{"compound": "H/Si(110) (1 H on each first-layer Si)", "system": "reaction Si-H* + PH3 → Si-PH2* + H2, 1.25 nm² cell", "method": "r2SCAN+rVV10", "newly formed P-Si bond length in the product [Å]": 2.28}